Computed values

wurtzite CdSe, under uniaxial strain of +1.5% in the [11-20] direction, other dimensions fixed / r2SCAN (remark: doubtful) / ε(0) 10.1 [lab value: unstrained CdSe (P63mc): static permittivity 10 (300 K)]
Sr2AuO2F (R-3m) / WC (remark: doubtful: it includes the strain energy of another functional's geometry) / ΔE_f -2.46 eV atom⁻¹
In2CF2 (P-3m1) / rVV10 (remark: without LO-TO splitting) / highest phonon wavenumber at q = 0 (without LO–TO splitting) 410 cm^-1
Sr2AgP (R-3m) / MACE-MPA-0 (machine-learned potential) / softest optical mode frequency at q = 0 (negative if unstable) 72.31 cm^-1
MgZnO2 (Pmn21) / optPBE-vdW / calculated band-gap energy 1.84 eV [lab value: Mg0.5Zn0.5O (alloy): band gap 4.5 eV (film, metastable solid solution)]
Al3PBiSb (P3m1) / r2SCAN / ΔE_f -0.24 eV atom⁻¹
AuZn5 (P-62m) / r2SCAN (remark: without LO-TO splitting) / highest phonon wavenumber at q = 0 (without LO–TO splitting) 205 cm^-1
HfZrSn2S8 (I-4m2) / HSE06 / ΔE_f -0.91 eV atom⁻¹
Rb2YScS4 (P2/m) / optB88-vdW / calculated direct gap E_g,dir 1.919 eV
Ti4O5 (I4/m) / PBEsol (remark: doubtful) / softest optical mode frequency at q = 0 (negative if unstable) 84.10 cm^-1
Ca4TeSe3 (R-3m) / r2SCAN+D3(BJ)-ATM+SOC / ΔE_f -2.24 eV atom⁻¹
In2Ga3AlP6 (P-4m2) / GFN1-xTB (tight binding) (remark: without LO-TO splitting) / highest phonon wavenumber at q = 0 (without LO–TO splitting) 388 cm^-1